DFT results

Within PBEsol, the (010) surface of MoGeSi in Fdd2 (6.6 Å film) is found to have a DOS near E_F (about ±0.2 eV) of 0.682 states/eV per atom.
Within PBEsol, the (010) surface of PtNiSi2 in Pmc21 (11.6 Å film) is found to have a DOS near E_F (about ±0.2 eV) of 0.489 states/eV per atom.
The (11-20) surface of L11 CoPt in R-3m (9.3 Å thick film) was studied in PBEsol, where its DOS near E_F (about ±0.2 eV) equals 1.247 states/eV per atom, its spin polarisation in the vicinity of the Fermi level equals -64.14 % and its maximum atom-resolved spin moment equals 2.010 μ_B.
Zr2Ti2NbN5 in Immm was studied in PBEsol, where its DOS near E_F (about ±0.2 eV) equals 0.401 states/eV per atom.